ordered CdSe0.5Te0.5 (space group P3m1) (P = 4 GPa) was studied in PET-OMAD-S (machine-learned potential), where its volume equals 28.9 Å³/atom.
Within DFT-PBEsol, Hf2ZrV (space group Imm2) (+0.5% biaxial strain in the (001) plane) is found to have a net moment of 0.47 μB/atom.
Cd3F2Br4 (space group I4/mmm) was studied in rev-vdW-DF2, where its calculated band gap equals 1.77 eV.
ordered WS1.25Se0.75 (space group Pm) (Pm ordering, 18% unlike pairs) was studied in PBE+D3(BJ), where its volume equals 18.3 Å³/atom.